Simulation summary

r²SCAN+rVV10 run on Tl2Te3 (space group Cc) finished: B/G ratio = 2.88, longitudinal wave speed cL = 2.08 km/s, transverse sound velocity = 1.02 km/s, average elastic wave velocity vm = 1.14 km/s, Debye temperature (ΘD) = 104 K, κph,min = 0.21 W/m·K
r2SCAN run on Mg2ZnAsN (space group P4/mmm) finished: B/G ratio = 1.51, longitudinal wave speed cL = 6.43 km/s, transverse sound velocity = 3.82 km/s, average elastic wave velocity vm = 4.23 km/s, Debye temperature (ΘD) = 516 K, κph,min = 1.3 W/m·K
r2SCAN run on V2Fe3Zn (space group P4/mmm) (remark: metallic, and in good metals electrons carry most of the heat) finished: B/G ratio = 1.55, longitudinal wave speed cL = 5.72 km/s, transverse sound velocity = 3.37 km/s, average elastic wave velocity vm = 3.73 km/s, Debye temperature (ΘD) = 479 K, κph,min = 1.3 W/m·K
r²SCAN+rVV10 run on In2AsP (space group P-4m2) finished: B/G ratio = 2.10, longitudinal wave speed cL = 4.53 km/s, transverse sound velocity = 2.44 km/s, average elastic wave velocity vm = 2.73 km/s, Debye temperature (ΘD) = 272 K, κph,min = 0.59 W/m·K
r²SCAN+U run on In2CrVO6 (space group R3) finished: B/G ratio = 2.96, longitudinal wave speed cL = 6.66 km/s, transverse sound velocity = 3.21 km/s, average elastic wave velocity vm = 3.61 km/s, Debye temperature (ΘD) = 481 K, κph,min = 1.5 W/m·K
r²SCAN+U run on Zn2NiTa2O8 (space group C2/c) finished: B/G ratio = 2.67, longitudinal wave speed cL = 5.47 km/s, transverse sound velocity = 2.73 km/s, average elastic wave velocity vm = 3.06 km/s, Debye temperature (ΘD) = 409 K, κph,min = 1.2 W/m·K
r2SCAN run on Zr3PdPt2InAl2 (space group Amm2) (remark: metallic, and in good metals electrons carry most of the heat) finished: B/G ratio = 2.25, longitudinal wave speed cL = 5.09 km/s, transverse sound velocity = 2.69 km/s, average elastic wave velocity vm = 3.00 km/s, Debye temperature (ΘD) = 339 K, κph,min = 0.84 W/m·K
r2SCAN run on La2Ru3Si (space group R-3m) (remark: metallic, and in good metals electrons carry most of the heat) finished: B/G ratio = 3.75, longitudinal wave speed cL = 4.55 km/s, transverse sound velocity = 2.02 km/s, average elastic wave velocity vm = 2.28 km/s, Debye temperature (ΘD) = 257 K, κph,min = 0.68 W/m·K
r2SCAN run on Ba2CuIrO6 (space group I4/m) finished: B/G ratio = 2.28, longitudinal wave speed cL = 4.99 km/s, transverse sound velocity = 2.62 km/s, average elastic wave velocity vm = 2.93 km/s, Debye temperature (ΘD) = 368 K, κph,min = 1.0 W/m·K
r2SCAN run on Ca8Ga2Ge (space group C2/m) (remark: metallic, and in good metals electrons carry most of the heat) finished: B/G ratio = 1.55, longitudinal wave speed cL = 4.41 km/s, transverse sound velocity = 2.60 km/s, average elastic wave velocity vm = 2.88 km/s, Debye temperature (ΘD) = 275 K, κph,min = 0.55 W/m·K
r2SCAN run on PtS (space group P42/m) finished: B/G ratio = 2.85, longitudinal wave speed cL = 4.61 km/s, transverse sound velocity = 2.25 km/s, average elastic wave velocity vm = 2.53 km/s, Debye temperature (ΘD) = 292 K, κph,min = 0.76 W/m·K
r2SCAN run on Sc2WO6 (space group P42/mnm) finished: B/G ratio = 2.14, longitudinal wave speed cL = 7.49 km/s, transverse sound velocity = 4.02 km/s, average elastic wave velocity vm = 4.49 km/s, Debye temperature (ΘD) = 588 K, κph,min = 1.7 W/m·K
r2SCAN run on MnV2Te4 (space group C2/m) (remark: metallic, and in good metals electrons carry most of the heat) finished: B/G ratio = 1.91, longitudinal wave speed cL = 3.78 km/s, transverse sound velocity = 2.10 km/s, average elastic wave velocity vm = 2.34 km/s, Debye temperature (ΘD) = 237 K, κph,min = 0.52 W/m·K
r2SCAN run on antifluorite Li2Se finished: B/G ratio = 1.24, longitudinal wave speed cL = 5.05 km/s, transverse sound velocity = 3.15 km/s, average elastic wave velocity vm = 3.47 km/s, Debye temperature (ΘD) = 395 K, κph,min = 0.92 W/m·K
r²SCAN+U run on CrP3O9 (space group P-6c2) finished: B/G ratio = 2.73, longitudinal wave speed cL = 5.76 km/s, transverse sound velocity = 2.86 km/s, average elastic wave velocity vm = 3.21 km/s, Debye temperature (ΘD) = 400 K, κph,min = 1.1 W/m·K
r2SCAN run on Ta2NbMn9 (space group P1) (remark: metallic, and in good metals electrons carry most of the heat) finished: B/G ratio = 1.04, longitudinal wave speed cL = 4.96 km/s, transverse sound velocity = 3.22 km/s, average elastic wave velocity vm = 3.53 km/s, Debye temperature (ΘD) = 435 K, κph,min = 1.1 W/m·K